| Compound | Space group | Method | Calculated smallest direct gap [eV] |
|---|---|---|---|
| AgORb | P4/nmm | hybrid DFT (HSE06) | 1.897 |